DFT results

crystal  symmetry  case  method  remark  result
PtNiGeSi  P21/m  +3% uniaxial strain along [100], other dimensions held  DFT (PBE)  -  mean distance to the nearest neighbour 2.404 Å; shortest distance from Ge to its first shell of neighbours 2.404 Å; longest distance from Ge to its first shell of neighbours 2.655 Å
In2GaAlO6  R3  +0.75% shear strain between [1-100] and [0001]  DFT (PBE)  -  mean distance to the nearest neighbour 1.974 Å; shortest distance from O to its first shell of neighbours 1.902 Å; longest distance from O to its first shell of neighbours 2.296 Å
B2 CoAl  Pm-3m  on the lattice of CoFe  DFT (PBEsol)  -  mean distance to the nearest neighbour 2.422 Å; mean distance from the Al site to its 8 nearest neighbours 2.422 Å
LiInPb2O6  Pmm2  on the lattice of LiInSn2O6  DFT (PBEsol)  -  mean distance to the nearest neighbour 2.029 Å; mean distance from the Pb site to its 5 nearest neighbours 2.085 Å
SnO2  P3121  +1% biaxial strain in the (10-10) plane, other dimensions held  DFT (PBE)  -  mean distance to the nearest neighbour 1.969 Å; shortest distance from O to its first shell of neighbours 1.969 Å; longest distance from O to its first shell of neighbours 1.976 Å
SnBiF  P-6m2  on the lattice of SnSbF  DFT (PBEsol)  -  mean distance to the nearest neighbour 2.773 Å; mean distance from the Bi site to its 14 nearest neighbours 3.156 Å
NiFe  Fmmm  +2% uniaxial strain along [100], other dimensions held  DFT (PBEsol)  -  mean distance to the nearest neighbour 2.457 Å; shortest distance from Fe to its first shell of neighbours 2.441 Å; longest distance from Fe to its first shell of neighbours 2.647 Å
RuRh  P2/m  ε_biax = +2.25% in the (010) plane, all other strains zero  DFT (PBE)  -  mean distance to the nearest neighbour 2.673 Å; shortest distance from Rh to its first shell of neighbours 2.693 Å; longest distance from Rh to its first shell of neighbours 2.834 Å
aluminum orthotantalate (AlTaO4)  C2/m  -2.25% [010] uniaxial strain, lateral dimensions fixed  DFT (r2SCAN)  -  mean distance to the nearest neighbour 1.849 Å; shortest distance from Ta to its first shell of neighbours 1.808 Å; longest distance from Ta to its first shell of neighbours 2.278 Å
InB2N3  -  2D form, uniaxial strain of +3% in the sheet plane, transverse to the shortest primitive vector, no Poisson relaxation  DFT-LDA  -  mean distance to the nearest neighbour 1.569 Å; height between the outermost atoms 0.000 Å; shortest distance from In to its first shell of neighbours 2.028 Å; longest distance from In to its first shell of neighbours 2.032 Å
InGaS2  P-6m2  on the lattice of InGaSe2  PBE+D3(BJ)  -  mean distance to the nearest neighbour 2.494 Å; mean distance from the S site to its 3 nearest neighbours 2.494 Å
tungsten(IV) selenide (WSe2)  -  2D form, at the lattice parameters of WS2  DFT (PBE)  -  mean distance to the nearest neighbour 2.526 Å; height between the outermost atoms 3.461 Å; mean distance from the Se site to its 3 nearest neighbours 2.526 Å
moly disulfide (MoS2)  -  2D form, uniaxial strain of +3% parallel to the shortest primitive vector  DFT (PBEsol)  -  mean distance to the nearest neighbour 2.383 Å; height between the outermost atoms 3.095 Å; shortest distance from Mo to its first shell of neighbours 2.383 Å; longest distance from Mo to its first shell of neighbours 2.407 Å; transverse strain in the plane -0.734 %
CuAlCr4S8  F-43m  +1.5% biaxial strain in the (001) plane, other dimensions held  DFT (PBE)  -  mean distance to the nearest neighbour 2.345 Å; shortest distance from S to its first shell of neighbours 2.320 Å; longest distance from S to its first shell of neighbours 2.484 Å
YAg2  I4/mmm  [110]–[001] shear strain: +2.25%  DFT (PBE)  -  mean distance to the nearest neighbour 3.013 Å; shortest distance from Y to its first shell of neighbours 3.060 Å; longest distance from Y to its first shell of neighbours 3.102 Å
HfZr5N6  C2/m  ε_biax = +2% in the (100) plane, all other strains zero  DFT (PBEsol)  -  mean distance to the nearest neighbour 2.278 Å; shortest distance from Zr to its first shell of neighbours 2.285 Å; longest distance from Zr to its first shell of neighbours 2.345 Å
KBe2BO3H2  R32  at the lattice parameters of KBe2BO3F2  DFT (PBE)  -  mean distance to the nearest neighbour 1.583 Å; mean distance from the H site to its first shell of neighbours 1.472 Å
VWS2Se2  -  2D form  DFT (PBEsol)  -  mean distance to the nearest neighbour 2.391 Å; height between the outermost atoms 3.144 Å; lattice constant a 3.214 Å; lattice constant b 5.584 Å; mean distance from the V site to its 6 nearest neighbours 2.408 Å
Sr2ZrPbO6  Amm2  at the lattice parameters of Sr2ZrTiO6  DFT (PBEsol)  -  mean distance to the nearest neighbour 2.140 Å; mean distance from the Pb site to its 4 nearest neighbours 2.034 Å
yttrium orthoniobate (YNbO4)  P21/c  ε_biax = +2.4% in the (001) plane, all other strains zero  DFT (r2SCAN)  -  mean distance to the nearest neighbour 2.029 Å; shortest distance from Y to its first shell of neighbours 2.253 Å; longest distance from Y to its first shell of neighbours 2.388 Å
ZnCdRh4O8  F-43m  on the lattice of MgZnRh4O8  DFT (PBE)  -  mean distance to the nearest neighbour 2.029 Å; mean distance from the Cd site to its 4 nearest neighbours 2.124 Å
potassium chromium disulfide (KCrS2)  R-3m  ε_biax = -3.6% in the (0001) plane, all other strains zero  DFT (r2SCAN)  -  mean distance to the nearest neighbour 2.562 Å; shortest distance from K to its first shell of neighbours 3.033 Å; longest distance from K to its first shell of neighbours 3.033 Å
Ta6Cr7  R-3m  at the lattice parameters of W6Cr7  DFT (PBE)  -  mean distance to the nearest neighbour 2.529 Å; mean distance from the Ta site to its first shell of neighbours 2.865 Å
ordered Zr0.125Ti0.875Si  Pmmm  +2% [100] uniaxial strain, lateral dimensions fixed  DFT (PBEsol)  -  mean distance to the nearest neighbour 2.615 Å; shortest distance from Si to its first shell of neighbours 2.580 Å; longest distance from Si to its first shell of neighbours 2.879 Å
Nb6CoCu  Pm-3  +1.6% [001] uniaxial strain, lateral dimensions fixed  DFT (r2SCAN)  -  mean distance to the nearest neighbour 2.599 Å; shortest distance from Nb to its first shell of neighbours 2.504 Å; longest distance from Nb to its first shell of neighbours 3.143 Å
CoNiB  Ima2  ε_biax = -1.5% in the (001) plane, all other strains zero  DFT (PBE)  -  mean distance to the nearest neighbour 2.093 Å; shortest distance from Ni to its first shell of neighbours 2.104 Å; longest distance from Ni to its first shell of neighbours 2.658 Å
NiO8Cl2  -  2D form, biaxial in-plane strain ε = +0.5%  DFT (PBEsol)  -  mean distance to the nearest neighbour 1.511 Å; height between the outermost atoms 6.308 Å; shortest distance from Ni to its first shell of neighbours 2.031 Å; longest distance from Ni to its first shell of neighbours 2.031 Å
beta-gallium sesquioxide  C2/m  [001]–[010] shear strain: +3.38%  DFT (PBEsol)  -  mean distance to the nearest neighbour 1.866 Å; shortest distance from O to its first shell of neighbours 1.840 Å; longest distance from O to its first shell of neighbours 2.122 Å
HgZn5Te6  Cm  ε_biax = -3% in the (100) plane, all other strains zero  DFT (r2SCAN)  -  mean distance to the nearest neighbour 2.602 Å; shortest distance from Te to its first shell of neighbours 2.577 Å; longest distance from Te to its first shell of neighbours 2.769 Å
IrPdNi2Si4  Pm  ε_biax = +2% in the (010) plane, all other strains zero  DFT (PBEsol)  -  mean distance to the nearest neighbour 2.357 Å; shortest distance from Ni to its first shell of neighbours 2.296 Å; longest distance from Ni to its first shell of neighbours 2.885 Å
W3Co8Al  R3m  at the lattice parameters of Nb3Co8Al  DFT (PBE)  -  mean distance to the nearest neighbour 2.480 Å; mean distance from the W site to its 16 nearest neighbours 2.802 Å
BaPbZr2O6  Pmm2  uniaxial strain ∥ [001]: -1.5%  DFT-LDA  doubtful  mean distance to the nearest neighbour 2.155 Å; shortest distance from Ba to its first shell of neighbours 2.844 Å